Simulation summary

1. a-InGaZnO4 at a low density of 5.53 g/cm³, Zn atom (bonded to 4 O at 1.96 to 2.06 Å), defect-free, melt-quenched sample 4: HSE06 on r2SCAN geometries (remark: such values missed their lab check; a learned potential made the glass) QCC C_Q for Zn-67 29.7 MHz